{"formula": "Σ53 (6-41)[11-2] symmetric tilt grain boundary in fcc Ir", "xc": "DFT (r2SCAN)", "remark": "not checked against measurements", "work of separation [J/m²]": 4.64}
{"formula": "fcc Rh(111)/Rh(111) interface with 7.1 × 10¹⁴ C atoms/cm² between the two sides", "case": "listed from the bottom up, close-packed rows parallel, the two leads twinned", "xc": "DFT-PBEsol", "remark": "the same calculation in r2SCAN missed its lab check; an idealized interface", "work of separation (at the weakest cut) [J/m²]": 4.25}
{"formula": "the Σ3 (22-1)/(001)[1-10] asymmetric tilt grain boundary in CsCl-type RuAl", "xc": "DFT-PBEsol", "remark": "not checked against measurements", "work of separation [J/m²]": 3.83}
{"formula": "fcc Cu(001)/Cu(001) interface with 7 × 10¹⁴ F atoms/cm² between the two sides", "case": "listed from the bottom up, close-packed rows parallel", "xc": "RPBE", "remark": "the same calculation in r2SCAN missed its lab check; an idealized interface", "work of separation (at the weakest cut) [J/m²]": 0.83}
{"formula": "Σ7 (321)[-111] symmetric tilt grain boundary in bcc Ta", "xc": "RPBE", "remark": "not checked against measurements", "work of separation [J/m²]": 3.81}
{"formula": "the Σ5 (110)/(7-10)[001] asymmetric tilt grain boundary in rock-salt TiN", "xc": "RPBE", "remark": "not checked against measurements; may depend on the cell's size", "work of separation [J/m²]": 1.20}
{"formula": "NiSi(010)/O/NiSi(010) sandwich (MnP-type NiSi, 28.1 O atoms per nm²)", "case": "listed from the bottom up, close-packed rows parallel", "xc": "DFT (r2SCAN)", "remark": "this method missed its lab check; an idealized interface; the parted faces rebuild; a lower structure may exist", "work of separation (at the weakest cut) [J/m²]": 0.89}
{"formula": "bcc Mo Σ3[1-10](77-2)/(1 1 10) ATGB", "xc": "DFT (r2SCAN)", "remark": "not checked against measurements", "work of separation [J/m²]": 5.11}
{"formula": "twin boundary on (031) in the C54 phase of TiSi₂", "case": "with a the shortest axis and c the longest", "xc": "RPBE", "remark": "not checked against measurements", "work of separation [J/m²]": 2.84}
{"formula": "metal-to-metal interface of bcc W(110) with an interfacial F dose of 7 × 10¹⁴ at/cm²", "case": "listed from the bottom up, close-packed rows parallel", "xc": "DFT-PBEsol", "remark": "the same calculation in r2SCAN missed its lab check; an idealized interface; the parted faces rebuild", "work of separation (at the weakest cut) [J/m²]": 3.36}
{"formula": "the Σ7 (41-50)[0001] symmetric tilt grain boundary in hcp Ru", "xc": "DFT-PBEsol", "remark": "not checked against measurements", "work of separation [J/m²]": 5.21}
{"formula": "C11b-phase MoSi₂ bicrystal boundary of symmetric tilt type, with grain boundary plane (334) and rotation axis [1-10]", "xc": "RPBE", "remark": "not checked against measurements", "work of separation [J/m²]": 2.51}